DFT results

Within r2SCAN+rVV10, GaInCu2Te2Se2 (#5) is found to have an elastic constant (C44) of 33.6 GPa, an elastic constant (C55) of 15.6 GPa, an elastic constant (C66) of 34.7 GPa, an elastic constant (C15) of 1.1 GPa, an elastic constant (C25) of 0.0 GPa and an elastic constant (C35) of 0.1 GPa.
Within r2SCAN, V4Hf2Si3C3 (#15) is found to have a states at the Fermi level of 0.56 per eV per atom.